Calculated properties

Formula & Space group & System & Theory & Remark & Result \\
\hline
CaPb2Br6 & - & S substituting for Br (next to 3 Pb) in a sheet, 1 in 18 & DFT-HSE06 & - & theoretical widest gap near the Fermi level 2.677 eV; theoretical gap between filled and empty levels 1.130 eV; net spin moment of the cell 1 μB; largest spin moment on one atom 0.438 μB \\
CaNi$_{2}$Cu$_{4}$ & I4/mmm, no. 139 & (101) slab, d$_{slab}$ = 7.6 Å & vdW-DF-cx & - & work function 4.49 eV \\
Ti2WRh & - & (110) film, about 9 Å thick & DFT-HSE06 & - & work function 4.46 eV \\
CaPtPdGa$_{2}$ & P4/nmm, no. 129 & (100) slab, d$_{slab}$ = 6.1 Å & DFT-HSE06 & - & theoretical band gap 0.00 eV \\
Ti$_{5}$WCo$_{4}$ & P4/mmm, no. 123 & (110) slab, d$_{slab}$ = 4.3 Å & DFT-PBEsol & - & surface energy 2.19 J/m² \\
Cd$_{2}$Hg$_{2}$SSe$_{3}$ & P3m1, no. 156 & - & MACE-MPA-0 (machine-learned potential) & - & energy of formation -0.41 eV per atom \\
La$_{3}$Ni$_{4}$InGa & Cm, no. 8 & - & DFT-PBEsol & - & density 7.786 g/cm³; mean distance to the nearest neighbour 2.590 Å; lattice constant a 10.10 Å; lattice constant b 4.240 Å; lattice constant c 8.392 Å; β of the conventional cell 96.95 ° \\
GdVO$_{4}$ & - & (100) surface slab, roughly 7 angstroms thick & DFT-r2SCAN & - & net moment 1.17 μB per atom \\
Rb2Ag2ZrSe2Te2 & C2 & neutral Se-on-Ag antisite (site 2 of 2), 36-atom cell & DFT-r2SCAN & - & mean outward shift of the defect site's first shell of neighbours 0.295 Å; largest shift of a host atom 0.429 Å \\
Fe$_{13}$Ge$_{3}$ & Pm$\bar{3}$m, no. 221 & substitutional indium impurity at the iron site ($\mathrm{In_{Fe}}$) (site 4 of 4), on 1 of 26 sublattice sites & DFT-r2SCAN & - & density of states within about 0.4 eV of the Fermi level 0.588 states/eV per atom; spin polarisation near the Fermi level -39.43 %; net spin moment of the cell 63.72 μB; largest spin moment on one atom 2.922 μB \\
Mg$_{3}$MnO$_{4}$ & Pmmm, no. 47 & substitutional fluorine impurity at the oxygen site ($\mathrm{F_{O}}$) (site 1 of 3), on 1 of 16 sublattice sites & B3LYP & doubtful & net spin moment of the cell 0.249 μB; largest spin moment on one atom 4.477 μB \\
KZrTe2 & R3m & - & MACE-MPA-0 (machine-learned potential) & - & shear modulus (Hill average) 16.45 GPa; Young's modulus (Hill average) 42.00 GPa; elastic constant C11 48.68 GPa; elastic constant C12 18.87 GPa; elastic constant C13 22.65 GPa; elastic constant C33 58.01 GPa \\
Zr2IrPtCu2Al2 & P-4m2 & - & DFT-HSE06 & - & density of states within about 0.4 eV of the Fermi level 0.411 states/eV per atom \\
Pd$_{5}$Au$_{2}$Cu & I4/mmm, no. 139 & neutral copper vacancy ($\mathrm{V_{Cu}}$), 32-atom simulation cell, with respect to the elemental phases & DFT-PBEsol & - & defect formation energy 1.34 eV \\
Nb$_{2}$WMoSi$_{8}$ & Cmm2, no. 35 & neutral silicon vacancy ($\mathrm{V_{Si}}$) (next to 1 Mo, 1 Nb, 5 Si and 3 W), 36 atoms/cell & DFT-PBEsol & - & density of states within about 0.4 eV of the Fermi level 0.341 states/eV per atom \\
NbAs$_{2}$ & C2/m, no. 12 & substitutional zinc impurity at the arsenic site ($\mathrm{Zn_{As}}$) (8-fold site), on 1 of 24 sublattice sites & DFT (LDA) & doubtful: it includes the strain energy of another functional's geometry & substitution energy 2.16 eV \\
InAl$_{4}$As$_{2}$Sb$_{3}$ & Cm, no. 8 & (010) slab, d$_{slab}$ = 4.3 Å & DFT (LDA) & doubtful: it includes the strain energy of another functional's geometry & surface energy 0.59 J/m² \\
Sc$_{2}$Hf$_{3}$N$_{4}$ & P$\bar{3}$m1, no. 164 & (10$\bar{1}$0) slab, d$_{slab}$ = 5.5 Å & DFT-HSE06 & - & density of states within about 0.2 eV of the Fermi level 0.374 states/eV per atom \\
RbBr2Cl & Cm & - & DFT-PBEsol & doubtful & volume 40.3 Å³ per atom \\
RbK4F5 & C2/m, no. 12 & (1 1 0) surface, 10.8 Å thick film & DFT-r2SCAN & - & ionization potential 5.64 eV \\
RhPdCuAl & F$\bar{4}$3m, no. 216 & neutral rhodium antisite on the palladium site ($\mathrm{Rh_{Pd}}$), 32 atoms/cell & DFT-r2SCAN & - & density of states within about 0.4 eV of the Fermi level 0.455 states/eV per atom \\
CaPb4Se5 & I4/m & - & DFT-PBEsol & - & energy of formation -0.83 eV per atom \\
In$_{4}$BiSb$_{3}$ & I4mm, no. 107 & - & DFT-PBEsol & - & density of states within about 0.4 eV of the Fermi level 0.338 states/eV per atom; energy of mixing from InBi and InSb in the P4/nmm structure 2.013 meV/atom \\
Pd7Ag2 & - & (10-11) film, about 11 Å thick ({311} on the underlying cubic axes), with Cd for the outermost Ag & DFT-r2SCAN & - & density of states within about 0.2 eV of the Fermi level 1.234 states/eV per atom \\